DFT results

r2SCAN run on strontium pyrotantalate [Cmcm] finished: electron effective mass = 0.91 m_e
r2SCAN run on LiB₂PO₆ [C2/c] finished: electron effective mass = 0.60 m_e
r2SCAN run on PdBaKF₆ [Cm] finished: electron effective mass = 5.10 m_e
r2SCAN run on CuCa₂NSe [P4/mmm] finished: electron effective mass = 0.41 m_e
r²SCAN+rVV10 run on MgCuCl₃ [P2₁/m] finished: electron effective mass = 0.37 m_e
r2SCAN run on PtLaO₃ [C2/m] finished: electron effective mass = 1.10 m_e
r2SCAN run on Ca₂Rb₂O₃ [P2₁/c] finished: electron effective mass = 0.42 m_e
r2SCAN run on Al₂Sr₃O₅Cl₂ [P2₁2₁2₁] finished: electron effective mass = 0.42 m_e
r²SCAN+rVV10 run on C₁₄H₁₆N₈O₄Pt [P-1] finished: electron effective mass = 7.00 m_e
r2SCAN run on CsH2AsO3S [Cm] finished: electron effective mass = 0.60 m_e
r²SCAN+rVV10 run on C15H15ClN2O3 [P-1] finished: electron effective mass = 4.60 m_e
r²SCAN+rVV10 run on TlCsB₂Cl₈ [R-3] finished: electron effective mass = 1.10 m_e
r2SCAN run on Am₂BeSi₂O₇ [P-42₁m] finished: electron effective mass = 0.54 m_e
r²SCAN+rVV10 run on HAsO2 [Pna21] finished: electron effective mass = 1.50 m_e
r²SCAN+rVV10 run on InMnLaSe₃ [Pnma] finished: electron effective mass = 2.40 m_e
r²SCAN+rVV10 run on In₂Mg₃Se₆ [R3] finished: electron effective mass = 0.21 m_e